Computed values

compound	space group	method	mean atomic volume [A^3/atom]
InBN2	P3m1	r²SCAN+rVV10	13.0